DFT results

Compound & Space group & Functional & Energy of mixing from CdSe and CdS in the P63mc structure [meV/atom] \\
\hline
trigonal Cd$_6$Se$_5$S & P31m, trigonal & PBEsol+D3 & 0.842 \\
monoclinic Cd$_2$SeS & Cm, monoclinic & PBEsol+D3 & 1.084 \\